DFT (r2SCAN) run on TiNbMn2Co4 (space group R-3m) finished: calculated band gap = 0.0 eV
HSEsol run on RbCdSb (space group #129) finished: calculated band gap = 0.1 eV
DFT (r2SCAN) run on CeRh3 (space group #221) finished: calculated band gap = 0.0 eV; vs lab value: band gap = 0 eV (a metal, no gap)
hybrid DFT (HSE06) run on Pd2S3Br (space group #12) finished: calculated band gap = 1.0 eV